| Formula | Space group | System | Method | Remark | Result |
|---|---|---|---|---|---|
| clean (110) face of GaP | - | neutral Al atom on Ga's site, 1.25 nm² cell | RPBE//r2SCAN+rVV10 | r2SCAN+rVV10 missed its lab check | segregation energy from the sixth atomic layer to the top atomic layer (negative if favourable) 0.26 eV; segregation energy from the sixth atomic layer to the second atomic layer (negative if favourable) -0.03 eV; segregation energy from the sixth atomic layer to the third atomic layer (negative if favourable) 0.00 eV; segregation energy from the sixth atomic layer to the fourth atomic layer (negative if favourable) 0.00 eV |
| Ir self-diffusion along the coincidence interface of Ir(111) with Ti-terminated TiN(111) | - | matched at 16:13 surface cells, rotated by 13.9°, TiN strained by 0.8% and 0.8% | PBEsol | the same calculation in r2SCAN missed its lab check; an idealized interface | formation energy of the Ir self-interstitial 4.68 eV |
| Si(100)-(2×1), with one H on each dimer atom | - | etch step (*Si)2(*SiH)Si• + C2F6(g) → (*Si)2(*SiH)SiF + CF3(CF2)(g) (the dangling bond taking F from C2F6), 1.18 nm² cell | r2SCAN+rVV10 | - | length of the new Si-F bond in the product 1.62 Å |
| solid Cu(C14H28N3OS)2 (C14H28N3OS has SMILES CC(C)N(C(=O)N=C([S-])N(C(C)C)C(C)C)C(C)C) | - | molecular crystal, space group P-1, 1 formula unit per primitive cell | rev-vdW-DF2 | this method missed its lab check on differences between like compounds; probably too high, as the crystal has no thermal expansion or disorder; a very soft mode may overstate the entropy and pressure | sublimation entropy at 298 K and 1 bar 320 J/(mol K) |
| the reaction SiClF3* → SiF3* + Cl* on Si-terminated tetragonal WSi2(112) precovered with 9.6 F per nm² | - | 1.24 nm² cell | harmonic transition-state theory on RPBE//rev-vdW-DF2 | the surface itself rearranges; the barrier may be too high, as the path starts above the reactants' lowest state; the layer rearranges into a higher form than its reference, and a lower one may exist; may include a further rebuilding of the surface; the reactant is unbound in this method, so this means little | log10 of the forward rate constant in s⁻¹ (200 °C) -19.4; log10 of the forward rate constant in s⁻¹ (300 °C) -13.9; log10 of the forward rate constant in s⁻¹ (400 °C) -10.1 |
| S-doped monoclinic ZrO$_{2}$ (P21/c) with S on 3.12% of anion sites | - | stress-free, Zr32O62S2 cell | PBEsol | not checked against measurements | energy relative to the polar Pca21 phase -57.8 meV per formula unit |
| an In dangling bond (backed by two As and one O) with added OH near the interface of Al2O3 on In-terminated InAs(001) | - | 0.5 Å into the InAs from interface 2, the lower cation-terminated (001) face of InAs against Al2O3 | r2SCAN | one site in one model; the site was built around H, so may be tight; a lower structure may be missing; the passivant also bonds to other atoms; not checked against measurements | binding energy (positive if bound) relative to a free OH radical (charge 0 before and after) 4.05 eV |
| amorphous mixed oxide of indium, gallium and zinc in the atomic proportions 2:1:3 | - | In atom (bonded to 5 O; 3.78 Å from the defect) at an O vacancy (charge +2; the missing O was bonded to 1 Ga and 3 Zn; nearest metals Zn at 2.2 Å, Ga at 2.2 Å, Zn at 2.2 Å, Zn at 2.6 Å and Ga at 3.2 Å) | r2SCAN | such values missed their lab check, which had only other elements; a learned potential made the glass; includes a lasting rearrangement of the glass | quadrupole coupling C_Q of ¹¹⁵In -154 MHz; field-gradient asymmetry η 0.53 |
| W/o-Hf$_{0.5}$Zr$_{0.5}$O$_{2}$/W stack in short circuit ((001)-oriented Pca2_1 film, (110)-oriented metal) | - | 10 cation planes thick, ordered alloy, bcc W strained to fit the film, abrupt single-domain model, polarization counted from cubic fluorite | PBEsol on r2SCAN+rVV10 geometries | not checked against measurements | out-of-plane electric field in the film (negative if it opposes the polarization) 2.0 MV/cm |
| bare W(110) | - | surface W atom (bonded to 10 W, and to 2 C and Pt of the adsorbate; 0.1 Å above the adsorbate-free surface's top heavy atom) beside intact adsorbed Pt(MeCp)Me3, coverage 0.88 per nm² | PBEsol ΔSCF on r2SCAN+rVV10 geometries | its lab check passed, but had no case like this; partly dissociated, with a bond stretched by over 18%; at best metastable, as a reacted form is lower | core-level W 4f7/2 binding energy (from the Fermi level, calibrated to one measured line) 31.62 eV; core-level W 4f7/2 binding-energy shift (relative to the substrate's own line) 0.23 eV |
| oxygen interstitial near the heterointerface of an amorphous HfO$_{2}$ film on amorphous In$_{3}$GaZn$_{2}$O$_{8}$ | - | 5.1 Å into the amorphous HfO2 from interface 1, bonded to 2 Hf + 1 O at charge 0, bonded to 3 Hf at charge -2, Fermi level at the VBM of amorphous In3GaZn2O8, against O2 molecules | HISS | one site in one model; includes a wider rearrangement of the stack; not checked against measurements | formation energy (charge -1) 2.49 eV |
| wurtzite AlN | P63mc | Hf on Al's site next to interstitial H, charge -1, C1 symmetry, local vibrational mode: the highest of 3, mainly a stretch of Hf-H | r2SCAN | - | isotope shift of the harmonic wavenumber (D in place of the defect's H) -530.1 cm-1; harmonic H/D wavenumber ratio (D in place of the defect's H) 1.403 |
| cubic BaF$_{2}$ | Fm$\bar{3}$m | fluorite-type structure, in shear on (001) along [100], other stresses relaxed | RPBE | past the first instability in r2SCAN | true shear stress (at 31.5% shear strain) 4.93 GPa; true shear stress (at 35% shear strain) 5.07 GPa; true shear stress (at 38.5% shear strain) 5.10 GPa; true shear stress (at 42% shear strain) 5.00 GPa; true shear stress (at 45.5% shear strain) 4.82 GPa |
| R-type (parallel) bilayer GaS with the stacking sequence AbbA BccB | - | at +2% biaxial strain, sites lettered from the bottom, anions in capitals | HSE06 on r2SCAN+rVV10 geometries | not checked against measurements | valence band maximum relative to the vacuum above (at 0.14 of the way from Γ to K) -6.386 eV; share of the valence band maximum on layer 1 from the bottom 50 %; share of the valence band maximum on layer 2 from the bottom 50 %; conduction band minimum relative to the vacuum above (at M) -3.691 eV; share of the conduction band minimum on layer 1 from the bottom 47 %; share of the conduction band minimum on layer 2 from the bottom 53 % |
| RuCp2 adsorbed on fluorinated MgO(111), with 13.1 bridging F per nm² | - | coverage 1.09 per nm², intact | rev-vdW-DF2//r2SCAN+rVV10 | not checked against measurements | adsorption energy (negative if bound) -0.30 eV |
| amorphous mixed oxide of indium, gallium and zinc in the atomic proportions 2:1:1 | - | O atom (bonded to 1 In, 1 Ga and 2 Zn; 3.40 Å from the defect) at interstitial H (charge -1; as H on metal; nearest metals In at 1.8 Å, In at 1.9 Å, Zn at 2.7 Å, Zn at 3.0 Å and In at 3.2 Å) | r2SCAN | such values missed their lab check; a learned potential made the glass; usually not the lowest form at this charge | quadrupole coupling C_Q of ¹⁷O 3.70 MHz; field-gradient asymmetry η 0.74 |
| gaseous Ge(OEt)3 | - | name: triethoxogermanium | binary-encounter-Bethe (BEB) theory on Hartree-Fock orbitals with an ωB97M-V threshold | this method missed its lab check | peak total electron-impact ionization cross section 22.9 Å² |
| cubic TiRu | Pm$\bar{3}$m | solute Sb atoms, rich limits set by the pure elements or spontaneous vacancies, ignoring other compounds | r2SCAN | this method missed its lab check; this route is in doubt | equilibrium activation energy of diffusion by Ru vacancies, from its most stable site (Ru-rich) 9.84 eV; equilibrium activation energy of diffusion by Ru vacancies, from its most stable site (Ti-rich) 5.19 eV |
| one carbon atom introduced into the amorphous Ti$_{42}$C$_{17}$N$_{41}$ structure | - | mean over cells, without zero-point energy | r2SCAN | not checked against measurements; the glass itself settled at a site, which makes this unsure; a most stable site has a host atom moved to another place, and a lower one may have been missed; a learned potential made the glass | solution energy at the most stable site (per atom, from diamond) 0.10 eV |
| free-standing (111) slab of polar orthorhombic (Pca21) Hf$_{0.5}$Zr$_{0.5}$O$_{2}$ with 6 cation layers | - | polar axis c, Hf and Zr in alternate planes, with 1 × (OH⁻ added on the positive face and H⁺ added on the negative face), doped with 1 La for Hf and 1 interstitial H per 45 Å² cell, dopants in the outermost cation layer at the polarization's positive face | one-shot HSE06 on r2SCAN+rVV10 orbitals and geometries | the same calculation in r2SCAN+rVV10 missed its lab check | segregation energy from the film's middle (negative if favorable) -2.700 eV per La |
| amorphous mixed oxide of indium, gallium and zinc in the atomic proportions 1:1:4 | - | Zn atom (bonded to 4 O and 1 H; to 5 O without the defect; 1.90 Å from the defect) at an O vacancy holding one H (charge +1; as H on metal; the missing O was bonded to 2 In and 2 Zn; nearest metals In at 1.9 Å, Zn at 2.0 Å, Zn at 2.2 Å, In at 3.0 Å and Ga at 3.0 Å) | LAK on r2SCAN geometries | such values missed their lab check; a learned potential made the glass | quadrupole coupling C_Q of ⁶⁷Zn 6.8 MHz |
| 3C-SiC | F-43m | Pt on Si's site, in its lowest form at each charge | DD-r2SCAN | the spin is unsure; not checked against measurements | transition level above valence band (0/-1) 1.87 eV; pressure coefficient of the transition level's height above the valence band (0/-1) 6 meV/GPa; pressure coefficient of the transition level's depth below the conduction band (0/-1) -8 meV/GPa |
| amorphous mixed oxide of indium, gallium and zinc in the atomic proportions 2:3:1 | - | O atom (bonded to 2 In and 2 Ga; to 2 In and 1 Ga without the defect; 3.69 Å from the defect) at interstitial H (charge -1; as a hydroxyl; nearest metals Ga at 2.4 Å, Ga at 2.5 Å, In at 2.6 Å, Ga at 2.8 Å and In at 3.2 Å) | LAK on r2SCAN geometries | such values missed their lab check; a learned potential made the glass; the structure isn't a minimum in HSE06; metals trap two of the electrons, and in HSE06 such forms are almost never as stable as charge +1; the sign means little, as η is near 1 | quadrupole coupling C_Q of ¹⁷O 2.89 MHz |
| SiH$_{2}$Cl adsorbate on the Si termination of TiSi$_{2}$(111) (C54 structure) with an existing iodine adlayer of 5.9 atoms nm⁻² | - | 1.36 nm² cell | rev-vdW-DF2 | this method missed its lab check on clean surfaces; the layer has a lower arrangement that the search missed | formation energy (against SiH4(g), HCl(g) and H2(g)) -0.84 eV; change in adsorption energy from the clean surface (positive if weaker) 0.51 eV |
| gaseous Fe(CO)4(PMe3)⁺ | - | doublet, cation of: tetracarbonyl(trimethylphosphine)iron | ωB97X-D3(BJ) | - | shortest Fe-C distance (center to ligand) 1.857 Å; longest Fe-C distance (center to ligand) 1.883 Å; Fe-P distance 2.269 Å; smallest C-Fe-C angle 91 degrees; largest C-Fe-C angle 163 degrees; smallest C-Fe-P angle 87 degrees |
| reaction Ir(cod)(Cp)* → Ir(Cp)* + cod* on Ir(211) precovered with 7.7 NH per nm² | - | 1.82 nm² cell, cod: 1,5-cyclooctadiene | r2SCAN+rVV10//rev-vdW-DF2 | the same calculation in rev-vdW-DF2 missed its lab check on clean surfaces' barriers; the clean surface was searched harder than the layer; DFT didn't follow the whole path; the clean surface's value is doubtful; it binds differently on the clean surface | energy of the transition state less that on the clean surface, both relative to the gas 0.81 eV |
| amorphous In2O3 | - | O atom (bonded to 4 In; 3.61 Å from the defect) at interstitial H (charge +1; as a hydroxyl; nearest metals In at 2.4 Å, In at 2.7 Å, In at 2.8 Å, In at 2.9 Å and In at 3.7 Å) | r2SCAN | such values missed their lab check; a learned potential made the glass; the sign means little, as η is near 1 | quadrupole coupling C_Q of ¹⁷O 1.57 MHz; field-gradient asymmetry η 0.91 |
| amorphous ternary oxide containing indium and gallium in a mole ratio of 2 to 1 | - | In atom (bonded to 6 O; 3.22 Å from the defect) at an O vacancy (charge +2; the missing O was bonded to 2 In and 1 Ga; nearest metals Ga at 1.9 Å, In at 2.5 Å, In at 2.8 Å, In at 3.2 Å and In at 3.6 Å) | HSE06 on r2SCAN geometries | such values missed their lab check, which had only other elements; a learned potential made the glass; includes a lasting rearrangement of the glass | quadrupole coupling C_Q of ¹¹⁵In 176 MHz |
| polar orthorhombic HfO$_{2}$ (No. 29) with 3.12% of the anions replaced by N and 1.56% of the O sites vacant to balance charge | - | (111) film at 0% biaxial strain, Hf32O61N2 cell, uniform polarization reversal with oxygen crossing the cation planes, through Pbcm | PBEsol | the same calculation in r2SCAN+rVV10 missed its lab check; real films switch at far lower fields | intrinsic coercive field from the path's steepest slope (forward) 20.4 MV/cm; intrinsic coercive field from the path's steepest slope (backward) 19.6 MV/cm |
| monoclinic HfO$_{2}$ | P2$_{1}$/c | pair made of a substitutional barium impurity at the hafnium site and a missing oxygen atom, on the O site with 3 Hf neighbours at a mean 2.08 Å, net spin 0 μB at charge -2 and 1 μB at charge -3 | DD-r2SCAN | a lower electronic state was found; the host also self-traps holes; such values missed their lab check | vertical emission energy if radiative (hole capture at charge -3) 5.22 eV |
| Cl-doped amorphous In-Ga-O (one Cl_O, In:Ga = 1:1) | - | at an O site originally bonded to Ga at 1.83 Å, In at 2.11 Å, In at 2.16 Å | DD-PBE0 | a learned potential made the glass; not checked against measurements; one site in one model | Fermi level, counted upwards from the conduction band minimum, at which the ion takes two electrons and parts into a neutral O vacancy and a distant ion (charge +1) 0.42 eV |
| a single Ag adatom on Cu(110) under 1.5% of biaxial tension | - | - | transition-state theory on r2SCAN+rVV10 | not checked against measurements | rate per path of hopping in the second easiest direction (25 °C) 3.8e-06 s⁻¹; rate per path of hopping in the second easiest direction (100 °C) 0.015 s⁻¹; rate per path of hopping in the second easiest direction (250 °C) 170 s⁻¹; rate per path of hopping in the second easiest direction (400 °C) 32000 s⁻¹ |